Simulation summary

[r²SCAN+rVV10] SnV4O12 (C2): shear modulus of elasticity = 24 GPa, Young's modulus of elasticity = 60 GPa